First-principles data

formula  system  functional  remark  ground-state spin multiplicity
gaseous MnCl2⁺  cation of: manganese dichloride  ωB97M-V//ωB97X-D3(BJ)  -  5
gaseous FeCl2  -  ωB97M-V//PBE0-D3(BJ)  -  5
gaseous Zr(NEt2)2⁻  anion of: bis(diethylamido)zirconium  ωB97M-V//ωB97X-D3(BJ)  -  2
gaseous Ru(SiH3)Cl3  -  ωB97M-V//ωB97X-D3(BJ)  a species has a lower, rearranged form  3
gaseous HfCl(NH2)⁻  anion of: amidochlorohafnium  ωB97M-V//ωB97X-D3(BJ)  -  2
gaseous Ti(NEt2)⁺  rearranged, cation of: (diethylamido)titanium  ωB97M-V//ωB97X-D3(BJ)  -  3
gaseous Ti(NMe2)(OH)⁺  cation of: (dimethylamido)(hydroxo)titanium  ωB97M-V//ωB97X-D3(BJ)  -  2
gaseous Al(OH2)  name: aquaaluminium  ωB97M-V//ωB97X-D3(BJ)  a structure keeps a stray imaginary mode; the neutral has a lower form  2
gaseous IrO2F⁻  anion of: fluorodioxoiridium  ωB97M-V//ωB97X-D3(BJ)  -  2
gaseous Zr(NEt2)⁻  anion of: (diethylamido)zirconium  ωB97M-V//ωB97X-D3(BJ)  -  3
gaseous Fe(C6H6)(cod)  cod: 1,5-cyclooctadiene  ωB97M-V//PBE0-D3(BJ)  -  1
gaseous VI2  -  ωB97M-V//PBE0-D3(BJ)  -  4
gaseous MoCp2(OH)⁻  anion of: bis(cyclopentadienyl)(hydroxo)molybdenum  ωB97M-V//ωB97X-D3(BJ)  -  1
gaseous AlH(SiMe3)⁻  anion of: hydrido(trimethylsilyl)aluminium  ωB97M-V//ωB97X-D3(BJ)  -  1
gaseous Co(OMe)2  name: dimethoxocobalt  ωB97M-V//ωB97X-D3(BJ)  -  4
gaseous OsCp⁺  cation of: (cyclopentadienyl)osmium  ωB97M-V//ωB97X-D3(BJ)  -  1